one N atom replacing one O atom in a-InGaZnO4 at a reduced density of 5.24 g/cm³, O site, originally CN = 4 with r(Ga–O) = 1.86, 1.90 Å and r(Zn–O) = 2.03, 2.27 Å
functional: HSE06 (relaxed in HSE06)
remark: a learned potential made the glass; not checked against measurements, and a related check on crystals missed; one site in one model
charge-state transition level (1-/0) under the CBM: 1.39 eV
charge-state transition level (1-/0) referenced to the VBM: 1.11 eV